GW (G₀W₀@PBE) run on ZnSe (F-43m), on the lattice of ZnS finished: theoretical bandgap = 3.16 eV; vs experiment: unstrained ZnSe (cubic (Td)): band gap 2.82 eV (single crystal, direct)
PBE run on K2HgSnCl6 (P4/mmm, no. 123), in the unit cell of K2PbSnCl6 finished: theoretical bandgap = 0.00 eV
PW91 run on LaNi2Si (R-3m, no. 166) finished: theoretical bandgap = 0.00 eV
PBEsol run on Ta2MoCo9 (R-3m, no. 166), uniaxially strained by -1.6% along [0001] finished: theoretical bandgap = 0.00 eV
HSE06 run on Y6AlGaC2 (Fm-3m, no. 225) finished: theoretical bandgap = 0.00 eV
PBE0 run on Hg3SSeTe (P3m1, no. 156), (0001) plane strained biaxially by +1.6%, remaining dimensions unchanged (remark: doubtful: the k-mesh, or the interpolation on it, may be too coarse) finished: theoretical bandgap = 0.66 eV
PBE0@PBE run on lanthanum lutetium oxide (LaLuO3) (P-3m1, no. 164) (remark: doubtful) finished: theoretical bandgap = 6.15 eV; vs experiment: LaLuO3 (perovskite, Pnma): optical gap 5.6 eV
HSE06@PBE run on Na4TeO5 (P-1, no. 2), under 8 GPa finished: theoretical bandgap = 4.06 eV
r2SCAN run on Mg6SeTe5 (Cmmm, no. 65), (001) in-plane biaxial strain of +0.8% finished: theoretical bandgap = 1.05 eV
B3LYP run on In5AlN6 (P3m1) finished: theoretical bandgap = 1.35 eV
PBEsol run on YInGa2N4 (P2/m) finished: theoretical bandgap = 0.21 eV
PBE run on 4H-silicon carbide, (0001) in-plane biaxial strain of -2.4% finished: theoretical bandgap = 2.01 eV; vs experiment: unstrained SiC (4H, P63mc): band gap 3.25 eV (298 K)
HSE06 run on Al2O3 (R-3), -1% uniaxial strain along [0001] finished: theoretical bandgap = 7.75 eV; vs experiment: unstrained Al2O3 (phase not stated): band gap 9.0 eV (approximate)
vdW-DF run on HfO2 (Pca21), -2.4% uniaxial strain along [010] finished: theoretical bandgap = 4.34 eV; vs experiment: unstrained HfO2 (monoclinic, P21/c): band gap 5.7 eV
HSE06@PBE run on ordered Cd0.8Zn0.2Se (Imm2, no. 44) finished: theoretical bandgap = 1.35 eV
revPBE run on LaYAu2Bi4 (P4mm, no. 99), uniaxially strained by -1% along [100] finished: theoretical bandgap = 0.00 eV